Simulation summary

YCu6Au6 [Immm] was studied in r2SCAN, where its real relative permittivity (n² − k²) at 633 nm equals -10 and its ε_2 at 633 nm equals 11.
Within r2SCAN, Au4ZnBi [P4/mmm] is found to have a real relative permittivity (n² − k²) at 633 nm of -21 and an ε_2 at 633 nm of 15.
Mg2Pd3P [R-3m] was studied in r2SCAN, where its real relative permittivity (n² − k²) at 633 nm equals -8.5 and its ε_2 at 633 nm equals 18.
Ho7Rh3 [P63mc] was studied in r2SCAN, where its real relative permittivity (n² − k²) at 633 nm equals -1.7 and its ε_2 at 633 nm equals 17.
YAg3Ga [Pmmn] was studied in r2SCAN, where its real relative permittivity (n² − k²) at 633 nm equals -1.9 and its ε_2 at 633 nm equals 12.
ScAg5Zn2 [Amm2] was studied in r2SCAN, where its real relative permittivity (n² − k²) at 633 nm equals -8.0 and its ε_2 at 633 nm equals 14.
Within r2SCAN, AgCu2TiS4 [I-42m] is found to have a real relative permittivity (n² − k²) at 633 nm of 11 and an ε_2 at 633 nm of 7.0.
Within r2SCAN, ScZr5 [Cmmm] is found to have a real relative permittivity (n² − k²) at 633 nm of -6.1 and an ε_2 at 633 nm of 17.
Within r2SCAN, CoRh4Zn2Ge [P4/mmm] is found to have a real relative permittivity (n² − k²) at 633 nm of 0.59 and an ε_2 at 633 nm of 27.
Within r2SCAN, Pt2SnGe2 [C2/m] is found to have a real relative permittivity (n² − k²) at 633 nm of 0.77 and an ε_2 at 633 nm of 22.
Within r2SCAN, Pd2MnSi [Cmcm] is found to have a real relative permittivity (n² − k²) at 633 nm of 0.14 and an ε_2 at 633 nm of 18.
Within r2SCAN, CuPtS2 [Pmna] is found to have a real relative permittivity (n² − k²) at 633 nm of 11 and an ε_2 at 633 nm of 8.2.
Within r2SCAN, Ba2Ag3In2 [Cmcm] is found to have a real relative permittivity (n² − k²) at 633 nm of -2.5 and an ε_2 at 633 nm of 18.
CuAg5 [C2/m] was studied in r2SCAN, where its real relative permittivity (n² − k²) at 633 nm equals -16 and its ε_2 at 633 nm equals 1.4.
Sn4AsSeS2 [P2/m] was studied in r2SCAN+rVV10, where its real relative permittivity (n² − k²) at 633 nm equals 16 and its ε_2 at 633 nm equals 43.
Within r2SCAN, La4ScAg5 [P4/mmm] is found to have a real relative permittivity (n² − k²) at 633 nm of -3.8 and an ε_2 at 633 nm of 10.
Within r2SCAN, Ca6Pt5 [Immm] is found to have a real relative permittivity (n² − k²) at 633 nm of -12 and an ε_2 at 633 nm of 16.
Within r2SCAN, La2RhSn4 [Amm2] is found to have a real relative permittivity (n² − k²) at 633 nm of 1.9 and an ε_2 at 633 nm of 19.
Within r2SCAN, Mg3NbPd4 [P4/mmm] is found to have a real relative permittivity (n² − k²) at 633 nm of -7.2 and an ε_2 at 633 nm of 15.
YPd3Pt2 [R-3m] was studied in r2SCAN, where its real relative permittivity (n² − k²) at 633 nm equals -6.5 and its ε_2 at 633 nm equals 14.
Within r2SCAN, Ca6ScS8 [Fm-3m] is found to have a real relative permittivity (n² − k²) at 633 nm of 3.7 and an ε_2 at 633 nm of 0.04.
Within r2SCAN, Mg2Pd3Ag [P4/mmm] is found to have a real relative permittivity (n² − k²) at 633 nm of -9.4 and an ε_2 at 633 nm of 12.
CaMg [Pm-3m] was studied in r2SCAN, where its real relative permittivity (n² − k²) at 633 nm equals -6.3 and its ε_2 at 633 nm equals 9.0.
Zr4SnC2Bi [P-6m2] was studied in r2SCAN, where its real relative permittivity (n² − k²) at 633 nm equals 1.2 and its ε_2 at 633 nm equals 15.
YAg6Si2 [P4/mmm] was studied in r2SCAN, where its real relative permittivity (n² − k²) at 633 nm equals -8.2 and its ε_2 at 633 nm equals 11.
Within r2SCAN, LuCo2Ge2 [I4/mmm] is found to have a real relative permittivity (n² − k²) at 633 nm of -0.44 and an ε_2 at 633 nm of 14.
Within r2SCAN, Y2Ru5Ga9 [I4/mmm] is found to have a real relative permittivity (n² − k²) at 633 nm of 7.6 and an ε_2 at 633 nm of 22.
Within r2SCAN, BaCu2Zn [R3m] is found to have a real relative permittivity (n² − k²) at 633 nm of -10 and an ε_2 at 633 nm of 12.
Within r2SCAN, Pr2Pt2In [P4/mbm] is found to have a real relative permittivity (n² − k²) at 633 nm of -1.4 and an ε_2 at 633 nm of 17.
Within r2SCAN, β-MoB is found to have a real relative permittivity (n² − k²) at 633 nm of -8.5 and an ε_2 at 633 nm of 19.
Within r2SCAN, La2RhIn [Cmcm] is found to have a real relative permittivity (n² − k²) at 633 nm of 2.0 and an ε_2 at 633 nm of 16.
Within r2SCAN, LaVSi [P4/nmm] is found to have a real relative permittivity (n² − k²) at 633 nm of 1.8 and an ε_2 at 633 nm of 20.